Formula; Space group; Functional; E_form [eV atom⁻¹]
orthorhombic CCl14Zr6; Cmce; r2SCAN+rVV10; -2.14